Computed values

With HSE06 at r2SCAN's lattice, we obtain for Be on Ga's site next to interstitial Be in wurtzite GaN (P63mc) (charge +1, Cs symmetry) a d_min(Be–N) at the defect of 1.593 Å and a 2nd shortest d(Be–N) at the defect of 1.681 Å.